| Crystal | Case | Functional | Remark | Result |
|---|---|---|---|---|
| gaseous SiH3(OMe) | name: methoxysilane | B2GP-PLYP-D3(BJ)//ωB97X-D3(BJ) | not checked against measurements | vertical ionization energy 10.80 eV; adiabatic ionization energy 10.20 eV |
| amorphous indium-zinc oxide (1:3 In:Zn) | Zn atom (bonded to 4 O; 3.79 Å from the defect) at interstitial H (charge -1; as a hydroxyl; nearest metals Zn at 2.2 Å, Zn at 2.3 Å, In at 2.5 Å, In at 2.6 Å and In at 2.6 Å) | LAK on r²SCAN geometries | such values missed their lab check; a learned potential made the glass; it may ionize in a larger cell; metals trap two of the electrons, and in HSE06 such forms are almost never as stable as charge +1; includes a lasting rearrangement of the glass | ⁶⁷Zn C_Q 22.6 MHz |
| a-InGaZnO₄ (6.9 OH/nm²) | Si atom (in ClH2Si; bonded to 2 H and Cl, and to O of the surface) of reacted SiH2Cl2 (split into ClH2Si (on O) and Cl (on Ga)), adsorption density 0.86 nm⁻² | r²SCAN ΔSCF on r²SCAN+rVV10 geometries | its lab check passed, but had no case like this; one small patch, and a learned potential made the glass; the surface is metastable, as it has a lower form; other products may be lower | binding energy Eb of the silicon 2p3/2 level with respect to the vacuum level of the surface without adsorbates (calibrated to one measured line) 106.78 eV |
| aqueous cleavage of the Si-O bond of SiF2-O in the ring SiF2O(SiH2O)2 (a cluster model of strained SiO2) by acid hydrolysis with H3O⁺ | 1 M etchant, 3 more waters treated explicitly, associative channel | PBE0-D3(BJ)/SMD//B3LYP-D4 | this method missed its lab check; in ωB97M-V/SMD it lies below a neighboring minimum, so is no barrier from that side; probably too high, as the hydronium must stay beside the bond | Gibbs free energy change at 25 °C from the separated reactants to transition state 1 (Si-O bond-forming step) 73.4 kJ mol⁻¹; Gibbs free energy of TS3 (Si-O bond cleavage and H transfer) relative to the separated reactants at 25 °C 65.0 kJ mol⁻¹ |
| Si₂N₂O/Si(001) | Si dangling bond (backed by three Si, a centre of the Pb family) with added H near the interface, distance from interface 1 into the Si: 0.9 Å | r2SCAN meta-GGA | one site in one model; this method missed its lab check | Si–H interatomic distance, q = 0 1.479 Å; ωe of the Si-H stretch, charge state 0 2234 cm-1; anharmonic Si-H stretch wavenumber, charge state 0 2163 cm-1; harmonic Si–²H stretching frequency, charge state 0 1608 cm-1; Si-D stretch frequency including anharmonicity, defect charge 0 1571 cm-1 |
| adsorbate-free Ir(111) | C atom (in C14H17Ru; bonded to 3 H and C) of the adsorbed product of the step Ru(EtCp)2 → C14H17Ru* + H* (Ru(EtCp)2 dissociates at a C-H bond of an ethyl's CH3), adsorption density 0.98 nm⁻² | r²SCAN ΔSCF on r²SCAN+rVV10 geometries | its lab check passed, but had no case like this; the product may have lower forms | Fermi-referenced C 1s XPS binding energy calibrated to a single measured peak 284.49 eV |
| clean copper (111) surface | reaction Hf(NMe2)4 → C8H23HfN4* + H* (by C-H scission; Hf(NMe2)4 = tetrakis(dimethylamido)hafnium) at a full inhibitor layer of pyrrole (bound by pyrrole → C4H4N* + ½ H2; 4.0 per nm²), lateral cell area: 1.48 nm² | r²SCAN+rVV10 | the inhibitors move aside, over an unknown barrier | transition-state C–H distance (reacting atoms) 1.76 Å; transition-state H–Cu distance (reacting atoms) 1.94 Å; transition-state C–Cu distance (reacting atoms) 3.29 Å |
| O vacancy near the interface of the (001) face of monoclinic HfO₂ on amorphous SiO₂ | site in the amorphous SiO₂ film, 6.2 Å off interface 2, CN = 2 (Si) | HSE06 hybrid DFT | one site in one model; a metastable level; includes a wider rearrangement of the stack; this method missed its lab check; includes rebonding | vertical level above the valence band of monoclinic HfO₂, charge 0 to +1 0.11 eV; ionic relaxation energy in charge state +1 after a vertical transition from charge state 0 2.05 eV; ΔQ = (Σ mi ΔR_i²)^½ between charge states +1 and 0 18.8 amu^½ Å |